* B7N6P (R3m, #160): mBEEF formation energy from the elements -0.91 eV atom⁻¹
* CaMg (Pm-3m, #221): AM05 DOS within ~0.2 eV of E_F 0.902 states/eV per atom, ⟨v_F⟩ 5.564 10⁵ m/s, unscreened plasma energy averaged over polarisation directions 5.642 eV, orientation-averaged ρλ product 10.77 10⁻¹⁶ Ω m²
* Ag2I4Mg (P-42m, #111): DFT-PBEsol formation energy from the elements -0.71 eV atom⁻¹
* Ba2Cl2S (P-3m1, #164): optB88-vdW volume per atom 33.3 Å3/atom
* Al3GaN6Sc2 (P3m1, #156): PET-MAD-S 1.6 (machine-learned potential) formation energy from the elements -1.46 eV atom⁻¹
* V2AlC MAX phase (P63/mmc), -1.5% biaxial strain in the (11-20) plane, other dimensions held: DFT (r2SCAN) softest optical mode frequency at q = 0 (negative if unstable) 117.9 1/cm
* CaInSY2 (P4/mmm, #123): DFT-PBEsol bulk modulus B_0 60 GPa
* K5AuO2S (P4/mmm): DFT-PBEsol formation energy from the elements -1.06 eV atom⁻¹
* B2NP (Pmc21, #26): DFT-PBEsol (remark: doubtful) relative permittivity ε_r (electronic contribution, averaged over directions) 9.630, mean long-wavelength refractive index 3.103
* V2CuS4 (Imm2), at 5 GPa: DFT (r2SCAN) volume per atom 17.1 Å3/atom
* LiAg2Si (Fm-3m), on the lattice of LiCu2Si: DFT (r2SCAN) ρ(300 K) 3.1 μΩ-cm
* L12 FePt3 (Pm-3m, #221), biaxial ε_∥ = +1.6%, (001) plane: hybrid DFT (HSE06) (remark: not the ground state; without LO-TO splitting) highest optical phonon frequency at Γ 188 1/cm
* Mg2SnTe5Zn2 (Imm2, #44): r2SCAN+SOC formation energy from the elements -0.59 eV atom⁻¹
* S2Se4TiZr2 (C2/m, #12), biaxial ε_∥ = +1.5%, (010) plane: DFT (LDA) (remark: doubtful: the gap is so narrow that the bands may be crossed or inverted) theoretical lowest direct band-gap energy E_dir 0.060 eV
* Ca2IN (P63/mmc, #194), 0.5 GPa: HISS theoretical VBM–CBM gap 3.92 eV
* GeSn3Zr8 (P422, #89): hybrid DFT (HSE06) bulk modulus B_0 114 GPa